compound  symmetry  system  method  density of states within about 0.2 eV of the Fermi energy [states/eV per atom]  strain energy Es [meV/atom]  mean biaxial stress (tension positive) [GPa]
Ti3Pt  Pm-3n, no. 223  (111) biaxial strain, ε = -1%  PBEsol  1.195  2.285  -2.535